1. monoclinic ordered Ge$_{1.5}$Si$_{1.5}$N$_{4}$ (space group Pm): HSE03 calculated largest spacing between adjacent energy levels near the Fermi level 4.627 eV, calculated gap between the highest occupied and lowest unoccupied levels 4.627 eV